compound & symmetry & system & theory & remark & substitution energy [eV] \\
\hline
monoclinic NbTe2 & C2/m & Cd substituting for Nb (site 2 of 2), 1 in 9 & r²SCAN & - & 2.03 \\
PPd$_{4}$Si & Fddd, orthorhombic & Ge at the Si position, 1 out of 4 & vdW-DF-cx & doubtful: it includes the strain energy of another functional's geometry & 0.62 \\
π-phase Al$_{9}$FeMg$_{3}$Si$_{5}$ & - & Cu at the Al position (3-fold site), 1 out of 18 & PBEsol & - & 0.26 \\
AsO$_{4}$Ru & I4$_{1}$md, tetragonal & S at the O position (next to 2 As and 1 Ru), 1 out of 16 & HSE06 & doubtful: it includes the strain energy of another functional's geometry & 3.18 \\
Au7In3 & P-3c1 & Hg substituting for Au (next to 7 Au and 3 In), 1 in 42 & PET-MAD-S 1.6 (machine-learned potential) & - & 0.27 \\
Nb$_{3}$Si$_{2}$ & P4/mbm, tetragonal & Re at the Si position, 1 out of 12 & r²SCAN+SOC & - & 2.45 \\
CFeGaMn$_{2}$ & P2/m, monoclinic & B at the C position, 1 out of 6 & PBEsol & doubtful: it relaxed to a cell whose proportions differ from the given one's by over 8% & 0.63 \\
AgCd2InS4 & I-42m & Ti substituting for In, 1 in 5 & TM & doubtful: it includes the strain energy of another functional's geometry & -1.05 \\
Ba$_{5}$Ca$_{5}$Sr$_{2}$ & C2/m, monoclinic & K at the Sr position, 1 out of 6 & PBEsol & - & 0.50 \\
Al$_{3}$Zr$_{2}$ & Fdd2, orthorhombic & W at the Zr position, 1 out of 12 & LDA & doubtful: it includes the strain energy of another functional's geometry & 1.32 \\
CuGe$_{4}$La$_{2}$Ni & C2, monoclinic & Si at the Ge position (site 2 of 4), 1 out of 16 & PET-OMat-S (machine-learned potential) & - & 0.04 \\
AsGeLa$_{2}$Ni$_{2}$ & P$\bar{6}$m2, hexagonal & Al at the Ge position, 1 out of 4 & HSE06 & - & 1.25 \\
Mg3HgTe4 & P-43m & P substituting for Te, 1 in 16 & PBEsol & - & 1.71 \\
IrSn & P$\bar{3}$m1, trigonal & Zn at the Sn position, 1 out of 18 & r²SCAN & doubtful & 1.26 \\
KLaO$_{6}$Ta$_{2}$ & Fm$\bar{3}$m, cubic & Ca at the K position, 1 out of 4 & r²SCAN & - & 0.08 \\
Nb$_{2}$Si$_{6}$Ti & C222, orthorhombic & In at the Si position (next to 4 Nb, 9 Si and 1 Ti), 1 out of 24 & r²SCAN & - & 1.74 \\